DFT results

## trigonal TaBrCl in P3m1, No. 156
rVV10 results
bulk modulus: 47 GPa